First-principles data

Crystal & Symmetry & Case & Method & Remark & Temperature of full disorder by a learned potential's cluster expansion [K] \\
\hline
Li5AgHg3Sb4 & P-43m & pair: Ag Hg & PET-MAD, in a cluster expansion on structures that the potential relaxed and DFT didn't & or higher & 4000 \\